Computed values

Compound	Symmetry	Case	Theory	Remark	Result
C15 ZrMo2	Fd-3m	-	hybrid DFT (HSE06)	-	density of electronic states g(E) within roughly 0.4 eV on either side of the Fermi level 0.403 states/eV per atom
Au1 Mg3 Pt2	P4/mmm	neutral Au vacancy defect, relative to the pure elements, supercell of 54 atoms	rev-vdW-DF2	doubtful: it includes the strain energy of another functional's geometry	ΔE_f 1.11 eV